DFT-r2SCAN gives monoclinic Ga3Mg9Ba (C2/m) an interband contribution to ε2 at 3 eV of 8.0 and an interband contribution to ε2 at 5 eV of 2.0. DFT-r2SCAN predicts that tetragonal Au2RhFe (P4mm) has an interband contribution to ε2 at 3 eV of 12 and an interband contribution to ε2 at 5 eV of 5.8. DFT-r2SCAN gives tetragonal Al3CdLi4 (P-4m2) an interband contribution to ε2 at 3 eV of 28 and an interband contribution to ε2 at 5 eV of 2.8. DFT-r2SCAN gives SrNiGe (P213) an interband contribution to ε2 at 3 eV of 5.9 and an interband contribution to ε2 at 5 eV of 4.9. DFT-r2SCAN gives tetragonal Zn3Zr2Y (P4/mmm) an interband contribution to ε2 at 0.5 eV of 41, an interband contribution to ε2 at 0.75 eV of 28, an interband contribution to ε2 at 1 eV of 23, an interband contribution to ε2 at 1.25 eV of 23, an interband contribution to ε2 at 1.5 eV of 26 and an interband contribution to ε2 at 2 eV of 24. DFT-r2SCAN predicts that B2 PdSc has an interband contribution to ε2 at 3 eV of 4.2 and an interband contribution to ε2 at 5 eV of 14. DFT-r2SCAN gives cubic RuMoNb6 (Pm-3) an interband contribution to ε2 at 3 eV of 21 and an interband contribution to ε2 at 5 eV of 14. DFT-r2SCAN gives Ca2PdIn8 (P4/mmm) an interband contribution to ε2 at 3 eV of 7.8 and an interband contribution to ε2 at 5 eV of 4.6. DFT-r2SCAN gives orthorhombic RhCa4Sr (Immm) an interband contribution to ε2 at 0.5 eV of 73, an interband contribution to ε2 at 0.75 eV of 35, an interband contribution to ε2 at 1 eV of 19, an interband contribution to ε2 at 1.25 eV of 12, an interband contribution to ε2 at 1.5 eV of 9.4 and an interband contribution to ε2 at 2 eV of 5.3. DFT-r2SCAN gives hexagonal Ir3Tm5 (P6_3/mcm) an interband contribution to ε2 at 0.5 eV of 58, an interband contribution to ε2 at 0.75 eV of 43, an interband contribution to ε2 at 1 eV of 40, an interband contribution to ε2 at 1.25 eV of 39, an interband contribution to ε2 at 1.5 eV of 32 and an interband contribution to ε2 at 2 eV of 23. DFT-r2SCAN gives La2Pt3Zn5 (Ibam) an interband contribution to ε2 at 0.5 eV of 100, an interband contribution to ε2 at 0.75 eV of 63, an interband contribution to ε2 at 1 eV of 46, an interband contribution to ε2 at 1.25 eV of 31, an interband contribution to ε2 at 1.5 eV of 24 and an interband contribution to ε2 at 2 eV of 15. DFT-r2SCAN gives tetragonal ZnAuSc2 (P4/mmm) an interband contribution to ε2 at 3 eV of 9.2 and an interband contribution to ε2 at 5 eV of 7.2. DFT-r2SCAN gives hexagonal Ta4MgSe8 (P6_3/mmc) an interband contribution to ε2 at 0.5 eV of 11, an interband contribution to ε2 at 0.75 eV of 12, an interband contribution to ε2 at 1 eV of 2.2, an interband contribution to ε2 at 1.25 eV of 0.70, an interband contribution to ε2 at 1.5 eV of 0.75 and an interband contribution to ε2 at 2 eV of 4.4. DFT-r2SCAN predicts that trigonal Ga3PtSc2 (P3m1) has an interband contribution to ε2 at 0.5 eV of 31, an interband contribution to ε2 at 0.75 eV of 25, an interband contribution to ε2 at 1 eV of 19, an interband contribution to ε2 at 1.25 eV of 23, an interband contribution to ε2 at 1.5 eV of 22 and an interband contribution to ε2 at 2 eV of 23. DFT-r2SCAN predicts that HfZrAl2 (P4/mmm) has an interband contribution to ε2 at 0.5 eV of 39, an interband contribution to ε2 at 0.75 eV of 36, an interband contribution to ε2 at 1 eV of 22, an interband contribution to ε2 at 1.25 eV of 17, an interband contribution to ε2 at 1.5 eV of 17 and an interband contribution to ε2 at 2 eV of 16. DFT-r2SCAN gives hexagonal Al5NiY3 (P-62m) an interband contribution to ε2 at 3 eV of 15 and an interband contribution to ε2 at 5 eV of 8.3. DFT-r2SCAN predicts that Mg5Pd4Cu (P4/mmm) has an interband contribution to ε2 at 3 eV of 6.4 and an interband contribution to ε2 at 5 eV of 3.8. DFT-r2SCAN predicts that hexagonal Ta5N6 (P6_3/mcm) has an interband contribution to ε2 at 3 eV of 13 and an interband contribution to ε2 at 5 eV of 9.6. DFT-r2SCAN predicts that rhombohedral Al4PtRu2Ni (R-3m) has an interband contribution to ε2 at 3 eV of 8.4 and an interband contribution to ε2 at 5 eV of 6.9. DFT-r2SCAN gives CaAg6Al4 (P-6m2) an interband contribution to ε2 at 0.5 eV of 113, an interband contribution to ε2 at 0.75 eV of 68, an interband contribution to ε2 at 1 eV of 41, an interband contribution to ε2 at 1.25 eV of 26, an interband contribution to ε2 at 1.5 eV of 15 and an interband contribution to ε2 at 2 eV of 13. DFT-r2SCAN gives orthorhombic SnGa2Zn (Cmcm) an interband contribution to ε2 at 3 eV of 8.6 and an interband contribution to ε2 at 5 eV of 1.5. DFT-r2SCAN predicts that CaCo2N2 (I4/mcm) has an interband contribution to ε2 at 3 eV of 9.0 and an interband contribution to ε2 at 5 eV of 4.9. DFT-r2SCAN gives orthorhombic SnGaLaGe (Pmmm) an interband contribution to ε2 at 0.5 eV of 83, an interband contribution to ε2 at 0.75 eV of 65, an interband contribution to ε2 at 1 eV of 55, an interband contribution to ε2 at 1.25 eV of 45, an interband contribution to ε2 at 1.5 eV of 36 and an interband contribution to ε2 at 2 eV of 20. DFT-r2SCAN predicts that orthorhombic Zn2Ag3La2 (Cmcm) has an interband contribution to ε2 at 0.5 eV of 112, an interband contribution to ε2 at 0.75 eV of 71, an interband contribution to ε2 at 1 eV of 42, an interband contribution to ε2 at 1.25 eV of 30, an interband contribution to ε2 at 1.5 eV of 20 and an interband contribution to ε2 at 2 eV of 14. DFT-r2SCAN predicts that Heusler AlPt2Sc has an interband contribution to ε2 at 3 eV of 5.8 and an interband contribution to ε2 at 5 eV of 8.8. r²SCAN+U predicts that LiV2F6 (P42/mnm) has an interband contribution to ε2 at 3 eV of 0.00 and an interband contribution to ε2 at 5 eV of 0.11. DFT-r2SCAN predicts that MnIr2Zn (Fm-3m) has an interband contribution to ε2 at 3 eV of 20 and an interband contribution to ε2 at 5 eV of 7.8. DFT-r2SCAN gives Ti2N2F (I4/mmm) an interband contribution to ε2 at 3 eV of 2.6 and an interband contribution to ε2 at 5 eV of 7.7. r²SCAN+rVV10 predicts that triclinic CuBr3 (P-1) has an interband contribution to ε2 at 0.5 eV of 54, an interband contribution to ε2 at 0.75 eV of 16, an interband contribution to ε2 at 1 eV of 10, an interband contribution to ε2 at 1.25 eV of 7.8, an interband contribution to ε2 at 1.5 eV of 7.7 and an interband contribution to ε2 at 2 eV of 7.0. DFT-r2SCAN gives orthorhombic Al2AuRh (Amm2) an interband contribution to ε2 at 0.5 eV of 68, an interband contribution to ε2 at 0.75 eV of 50, an interband contribution to ε2 at 1 eV of 31, an interband contribution to ε2 at 1.25 eV of 29, an interband contribution to ε2 at 1.5 eV of 21 and an interband contribution to ε2 at 2 eV of 14. DFT-r2SCAN gives Sr6AgZn5 (Cmmm) an interband contribution to ε2 at 0.5 eV of 63, an interband contribution to ε2 at 0.75 eV of 38, an interband contribution to ε2 at 1 eV of 19, an interband contribution to ε2 at 1.25 eV of 10, an interband contribution to ε2 at 1.5 eV of 6.7 and an interband contribution to ε2 at 2 eV of 8.7. DFT-r2SCAN gives monoclinic FeSi2 (C2/m) an interband contribution to ε2 at 0.5 eV of 9.4, an interband contribution to ε2 at 0.75 eV of 4.7, an interband contribution to ε2 at 1 eV of 3.4, an interband contribution to ε2 at 1.25 eV of 2.4, an interband contribution to ε2 at 1.5 eV of 3.5 and an interband contribution to ε2 at 2 eV of 11.